Computed values

- SnLi<sub>2</sub>Rb<sub>2</sub>O<sub>4</sub> in #12: DFT-r2SCAN static permittivity 9.9
- Li<sub>2</sub>CsSbBr<sub>6</sub> in #148: r2SCAN+D3(BJ) static permittivity 9.8
- MgHfF6 in C2/m: r2SCAN+D3(BJ)-ATM static permittivity 5.3
- ferroelectric NbLiO<sub>3</sub> in #161: DFT-PBEsol static permittivity 38.6 [experimental value: static permittivity = 28 (single crystal, 298 K, component along modulating field)]
- ordered Al<sub>0.5</sub>In<sub>0.5</sub>AgO<sub>2</sub> in #164: DFT-PBEsol static permittivity 10.4
- Rb2AsOF5 in I4mm: DFT-r2SCAN static permittivity 4.9
- Ba<sub>2</sub>H<sub>3</sub>Br in #164: r2SCAN+D3(BJ) static permittivity 10.1
- CdSiN<sub>2</sub> in #122: DFT-PBEsol static permittivity 11.2
- CdLi<sub>2</sub>I<sub>4</sub> in #111, -1.2% biaxial strain in the (001) plane: DFT-r2SCAN static permittivity 5.6
- In2AlGaB2N6 in P1: DFT-r2SCAN static permittivity 11.3
- AuRb<sub>3</sub>C<sub>4</sub>N<sub>4</sub> in #161: DFT-PBEsol static permittivity 6.6
- ZnTiF6 in Fm-3m: DFT-PBEsol static permittivity 8.5
- Li2NaTaS4 in P-42m, +1.5% biaxial strain in the (001) plane: DFT-PBEsol static permittivity 3.8
- NaCsTe in #187: DFT-PBEsol static permittivity 10.1
- AcLi<sub>2</sub>BSe<sub>4</sub> in #121: DFT-PBEsol (remark: doubtful) static permittivity 11.9
- BaTiV2O8 in P-3m1: DFT-PBEsol static permittivity 20.6
- Mg2Cd3ZnS6 in C222: DFT-PBEsol static permittivity 8.5
- TiO2(B) in C2/m, +0.5% uniaxial strain along [010]: DFT-r2SCAN static permittivity 30.7 [experimental value: unstrained TiO2 (rutile, P42/mnm): static permittivity = 85 (ceramic, 99.5% TiO2)]
- Al<sub>2</sub>CuSe<sub>3</sub>I in #8, at 8 GPa: DFT-PBEsol (remark: doubtful) static permittivity 9.3
- Li<sub>2</sub>CsTeCl in #107: DFT-PBEsol static permittivity 10.1
- HfNa<sub>2</sub>F<sub>6</sub> in #189: DFT-r2SCAN static permittivity 9.1
- Tl2AsPF8 in C2: DFT-r2SCAN static permittivity 15.8
- rhombohedral CaSiF6 in R-3, No. 148: DFT-r2SCAN static permittivity 4.6
- MgIn2Se2S2 in P1: DFT-r2SCAN static permittivity 8.4